1. BiCd<sub>2</sub>Cs<sub>2</sub>Sb (space group P4mm): LAK (remark: doubtful: the k-mesh, or the interpolation on it, may be too coarse) average DOS within approximately ±0.4 eV of the Fermi level 0.109 states/eV per atom
2. YGaSiGe (space group P4/mmm), 2 + 2 superlattice: PBEsol average DOS within approximately ±0.4 eV of the Fermi level 0.406 states/eV per atom